Q: What does r2SCAN give for rhombohedral SrGa2As2O7 (#155)?
A: The vertical energy spacing from the valence band edge to the next band below is 0.64 eV, the smallest splitting between the lowest and next conduction bands near the conduction band minimum is 0.77 eV, the minimum splitting between the top two valence bands near the VBM is 0.02 eV, the energy separation between the CBM and the opposite-spin conduction band edge is 0.00 eV and the splitting between the spin-up and spin-down valence band maxima is 0.00 eV.

Task: estimate the r2SCAN result for cubic NiGaSi (#216).
Answer: ρph(300 K) along the best-conducting direction (r2SCAN) 7.39 uOhm cm, ratio of the largest to the smallest principal resistivity calculated with r2SCAN 1, Ziman resistivity ρe-ph at T = 77 K 0.91 uOhm cm, temperature coefficient of resistivity (TCR) due to electron-phonon scattering at 300 K, calculated with r2SCAN 0.38 % per K, Drude relaxation time at 300 K (r2SCAN) 11.1 fs and r2SCAN plasma frequency 7.73 eV

Task: estimate the r2SCAN result for monoclinic CsTlBi2S4 (#10).
Answer: total magnetic moment per atom 0.0 μ_B/atom

Q: What does PBEsol, from the optical spectrum give for TlSb (Fm-3m) (wavelength: 633, thickness: 10)?
A: The intraband plasma frequency is 9.00 eV.

Q: What does r2SCAN+rVV10 give for triclinic MgMnBr5 (#1)?
A: The electron effective mass for density of states calculations is 8.00 mₑ, the minimum directional electron effective mass is 1.02 mₑ, the energy separation to the next conduction band at the CBM is 1.85 eV, the valence-band DOS effective mass is 6.20 mₑ, the lowest hole effective mass in any crystal direction is 2.00 mₑ and the hole effective mass in the heaviest direction is 8.69 mₑ.

Q: What does rev-vdW-DF2 give for tetragonal Pd2AlI (#139)?
A: The density ρ is 7.17 g/cc, the formation energy with respect to competing phases is 74 meV/atom and the total DOS at the Fermi energy is 0.18 per eV per atom.

Q: What does the Bethe-Salpeter equation for an X-ray absorption spectrum (on r2SCAN's bands) give for rhombohedral NH3F8 (#160)?
A: The σ_abs at the first N K-edge XAS peak (BSE) is 28.614 Mb.

Task: estimate the r2SCAN result for tetragonal ScPd2Ge2 (#139).
Answer: volume per atom 17 Å³/atom